Calculated properties

We ran harmonic transition-state theory on optB88-vdW//rev-vdW-DF2 on the elementary step CH₄* → CH₃* + H* on the Al/Cu-terminated θ-CuAl₂(101) surface (remark: the same calculation in rev-vdW-DF2 missed its lab check on barriers) and found that its log10 of the rate constant of the forward reaction in s⁻¹ at 200 °C is -5.9, its log10 of the rate constant of the forward reaction in s⁻¹ at 300 °C is -3.1, its log10 of the rate constant of the forward reaction in s⁻¹ at 400 °C is -1.1, its log10 of the reverse rate coefficient in s⁻¹ per surface site at 300 °C, for unit coverages of the reacting species is -0.2 and its log10 of the reaction probability per gas-surface collision at 300 °C is -14.0.
We ran r²SCAN+rVV10//rev-vdW-DF2 on adsorbed Al(CH₃)₃ on Me-amd-precovered (2.5 nm⁻²) Rh(111) (1.57 nm² cell, Me-amd: N,N'-dimethylacetamidinate) (remark: the same calculation in rev-vdW-DF2 missed its lab check on clean surfaces; an adsorbed state may be short-lived; the slab's lower magnetic state isn't used) and found that its adsorption energy E_ads (negative = bound) is -2.04 eV.
We ran optB88-vdW//rev-vdW-DF2 on the reaction Ru(cymene)(chd)* → Ru(chd)* + cymene* on Ru(0001) precovered with 5.0 O per nm² (1.59 nm² cell, chd: 1,3-cyclohexadiene, cymene: p-cymene) (remark: the same calculation in rev-vdW-DF2 missed its lab check on clean surfaces' barriers; DFT didn't follow the whole path) and found that its activation barrier relative to the adsorbed reactant is 1.19 eV.
When the etch step (*C)3CH + I(g) → (*C)3C• + HI(g) (I• taking H) on diamond(111), with one H on each top C atom (0.88 nm² cell) is calculated with rev-vdW-DF2//r²SCAN+rVV10 (remark: not checked against measurements; without the halogen atom's spin-orbit coupling), the energy of the separated products relative to the separated reactants is 1.00 eV.
We ran TASK on near-interface N_O in an a-HfO₂/a-In₃GaZn₂O₈ stack (at a depth of 6.4 Å in amorphous In₃GaZn₂O₈ from interface 1, with 1 Ga, 2 In and 1 Zn nearest neighbors) (remark: one site in one model; includes a wider rearrangement of the stack; the same calculation in HSE06 missed its lab check) and found that its effective correlation energy U for defect charge q = +2 is 0.86 eV, its effective correlation energy U for defect charge q = +1 is -1.40 eV and its effective correlation energy U for defect charge q = 0 is 0.77 eV.
We ran G0W0@ωB97X-D3(BJ)//ωB97X-D3(BJ) on gaseous Sn(SiMe3)Cl3 (name: trichloro(trimethylsilyl)tin) (remark: not checked against measurements) and found that its electron binding energy of occupied level 14, numbered downward from the highest with degenerate levels taken together is 24.3 eV and its electron binding energy of occupied level 15, numbered downward from the highest with degenerate levels taken together is 25.1 eV.
We ran r2SCAN on a B substitutional on Be (B_{Be}) in wurtzite BeO (spin-polarized, total moment 1 μB at charge state -2 and 0 μB at charge state -3, not the lowest-energy structure but a metastable one at charge state -3) (remark: it has rearranged away from the named sites; one charge is never the lowest (negative U); such energies were too low in their lab check) and found that its E_abs for electron photoemission to the conduction band from q = -3 (vertical) is 3.00 eV and its photon energy of vertical emission on hole capture at charge -3, if radiative is 5.56 eV.
When a P–vacancy defect pair (P_{Si}–V_{C}) in zinc-blende CSi (3C polytype, charge 0, spin 1/2, about Cs symmetry, nucleus: C with 4 Si at 1.87 to 1.88 Å, 1.87 Å from the atom with the most spin) is calculated with HSE06, the A(¹³C) principal value (smallest in magnitude) is 34.3 MHz, the intermediate-magnitude principal value of the ¹³C hyperfine tensor is 35.0 MHz, the largest-magnitude principal component of the carbon-13 HFC tensor is 45.0 MHz and the part of the ¹³C hyperfine constant a_iso due to core-electron spin polarization is -2.51 MHz.
When PH₃ adsorbed on the clean InAs(110) surface (non-dissociative adsorption, θ = 0.64 nm⁻²) is calculated with HSE06-D3//r²SCAN+rVV10 (remark: the same calculation in r2SCAN+rVV10 missed its lab check), the adsorption energy (negative if bound) is -0.83 eV.
We ran r2SCAN on an extra Hf atom in amorphous TiB2 (relaxed from the largest voids, mean over sites) (remark: a learned potential made the glass) and found that its Bader partial charge of hafnium at rest, not at the saddle point is 1.51 e, its volume assigned to hafnium at rest by Bader partitioning of the charge density is 13.1 Å3, its magnetic moment on Hf at its relaxed site is 0 μB and its shortest Hf–X distance (X = any atom), relaxed geometry is 2.34 Å.
We ran LAK on r²SCAN geometries on a Ga atom (bonded to 4 O; 3.93 Å from the defect) at an O vacancy holding one H (charge +1; as H on metal; the missing O was bonded to 3 Ga; nearest metals Ga at 2.0 Å, Ga at 2.1 Å, Ga at 2.2 Å, In at 3.5 Å and In at 3.7 Å) in amorphous In-Ga mixed oxide with a molar In-to-Ga ratio of 1:5 (remark: such values missed their lab check; a learned potential made the glass) and found that its ⁷¹Ga QCC (C_Q) is 15.0 MHz.
We ran rev-vdW-DF2 on the reaction Al(CH3CH(CH2)CH3)(iPr-amd)* → Al(iPr-amd)* + CH3CH(CH2)CH3* on Al-terminated NiAl(100) (iPr-amd: N,N'-diisopropylacetamidinate) and found that its breaking Al-C bond distance at the TS is 2.43 Å, its transition-state imaginary-mode wavenumber with immobile slab atoms, sign dropped is 506 cm-1 and its ZPE(TS) − ZPE(reactant state) is -0.07 eV.
When a C atom (in a molecule with no bond to the surface; bonded to 2 H, N and C; one of 4 alike) of intact adsorbed SiH2(NEt2)2 on β-Si3N4(0001) with 6.0 NH2 and 6.0 NH per nm² (coverage 0.67 per nm²) is calculated with r²SCAN+rVV10, the shortest C–H bond length is 1.09 Å, the maximum C–H bond length is 1.10 Å, the carbon–nitrogen bond length is 1.46 Å, the d(C–C) is 1.52 Å and the height z (z = 0 at the top heavy atom of the adsorbate-free surface) is 2.6 Å.
We ran HSE06 on interstitial H near the interface of orthorhombic Hf0.5Zr0.5O2(100) on amorphous Al2O3 (1.4 Å into the amorphous Al2O3 from interface 1, bonded to 1 O at charge +1, bonded to 1 Hf + 1 Zr at charge -1, Fermi level at the VBM of orthorhombic Hf0.5Zr0.5O2, against H2 molecules) (remark: one site in one model; its depth differs with its charge; not checked against measurements) and found that its formation energy for a defect charge of +1 is -3.72 eV and its formation energy for a defect charge of -1 is 4.87 eV.
When an O atom (bonded to 1 In and 3 Zn; 3.18 Å from the defect) at an O vacancy (charge +2; the missing O was bonded to 2 In and 2 Zn; nearest metals Zn at 2.2 Å, Zn at 2.7 Å, In at 2.8 Å, In at 3.0 Å and Zn at 3.1 Å) in amorphous In-Zn oxide (In:Zn = 1:2) is calculated with r2SCAN (remark: such values missed their lab check; a learned potential made the glass), the C_Q(¹⁷O) is -2.81 MHz and the electric-field-gradient (EFG) asymmetry η is 0.80.
When the gas-phase reaction TaClI₄ + HCl → TaCl₂I₃ + HI is calculated with CCSD(T)//ωB97X-D3(BJ) (remark: the same calculation in ωB97M-V missed its lab check on activation energies; its basis overbinds saddles with such heavy atoms, so the barrier is probably too low), the H(TS) − H(separated reactants) at 298 K on the singlet (S = 0) surface is 14.8 kJ/mol.
We ran r²SCAN on r²SCAN+rVV10 geometries on the 180° domain wall on (010) in polar orthorhombic (Pca21) Hf₀.₈₃₃Y₀.₀₈₃Nb₀.₀₈₃O₂ (tetragonal order parameter not reversed, polar layers in phase, one randomly generated arrangement with 216 sites) (remark: not checked against measurements; a lower form on the path isn't counted) and found that its EDW is 325 mJ/m².
When the recoil ejection of SiH from the surface of initially bare Si(111), with adatoms and rest atoms (2×2), then modified (added H: 1.3 per nm²) (SiH group with 3 Si–Si bonds to the solid and its Si at 1.49 Å below the outermost atom, launched as a whole along the outward normal, 1.54 nm² surface cell, T = 0 K) is calculated with r²SCAN molecular dynamics (remark: not checked against measurements), the estimated outward kinetic energy of the ejected SiH after a recoil of 9.114 eV is 0.25 eV and the estimated outward kinetic energy of the ejected SiH after a recoil of 10.06 eV is 1.53 eV.
We ran RPBE on a Ti monomer on Hf(0001) (remark: the same calculation in r2SCAN+rVV10 missed its lab check on barriers; the slab's magnetism may be an artefact) and found that its surface migration energy by the hopping mechanism, easiest direction is 0.066 eV.
When a bilayer of GaSe-type Ga2SeTe (Se-Ga-Ga-Te from the bottom) on GaSe-type Ga2SeTe (Te-Ga-Ga-Se from the bottom) sliding from AbbA BaaB to AbbA CbbC stacking (anion positions in capital letters, lowest atomic plane first) is calculated with optB86b-vdW (remark: not checked against measurements; sensitive to the choice of valence shells), the interlayer binding energy (in AbbA CbbC stacking) is 18.98 meV/Å², the ΔE_slide from AbbA CbbC stacking is 26.29 meV per unit cell, the sliding barrier per area (out of AbbA CbbC stacking) is 1.961 meV/Å², the sliding barrier out of AbbA BaaB stacking is 12.94 meV per unit cell and the peak interlayer shear stress (out of AbbA CbbC stacking) is 416 MPa.
When a free-standing (-111) film of 6 cation layers cut from monoclinic (P21/c) Hf0.5Zr0.5O2 (Hf and Zr in alternate planes, with 2 H2O taken up on each face, doped with 2 Y for Hf and 1 O vacancy per 44 Å² cell, dopants in the second cation layer at the face with the higher vacuum level before doping) is calculated with r²SCAN on r²SCAN+rVV10 geometries (remark: the same calculation in r2SCAN+rVV10 missed its lab check), the ΔE_seg of Y from the middle of the slab (favorable if < 0) is -0.158 eV per Y.
We ran r²SCAN+rVV10 on the etch step *OH + *OH → *O + H2O(g) (H2O forming from OH and a neighbouring OH; once the site has reacted with 2 HBr) on clean α-Al₂O₃(1-102) surface (1.22 nm² surface cell) and found that its calculated HOMO–LUMO gap of the thin slab at the transition state, including surface states is 4.17 eV and its calculated E_LUMO − E_HOMO of the reacted thin slab (surface states counted, any gas product removed) is 3.85 eV.
When Al on Hf's site in HfO2 [Pca21] (net spin 2 μB at charge +1 and 1 μB at charge 0) is calculated with HSE06 (remark: the same atoms are lower as another defect; such energies were too low in their lab check), the vertical emission energy for radiative capture of an electron by the defect in charge state +1 is 4.28 eV and the vertical excitation energy from the VBM to the defect level, initial charge state +1 is 1.81 eV.
We ran rev-vdW-DF2 on the reaction H2* + F* → HF* + H* on Al-terminated D023-ZrAl3(110) (remark: this method missed its lab check; no saddle was found on the path) and found that its energy barrier of the proposed pathway from the isolated adsorbed reactants is 1.52 eV.